{"formula": "InGaZnO4 (amorphous, quench rate = 3 K/ps)", "case": "In atom (bonded to 5 O; 3.78 Å from the defect) at an O vacancy holding one H (charge -1; as H on metal; the missing O was bonded to 2 Ga and 1 Zn; nearest metals Zn at 1.4 Å, Ga at 1.4 Å, Ga at 2.0 Å, Zn at 3.4 Å and Zn at 3.7 Å)", "xc": "r2SCAN meta-GGA", "remark": "not checked against measurements; a learned potential made the glass; it may ionize in a larger cell; metals trap two of the electrons, and in HSE06 such forms are almost never as stable as charge +1; without the cell's charged background, about 0.2 eV higher per unit of positive charge; with the core hole its sign may differ", "ΔEB(In 1s, initial state) with respect to the pristine-film In average [eV]": -0.02, "initial-state indium 1s core-electron binding energy minus that of the same atom without the defect [eV]": 0.10}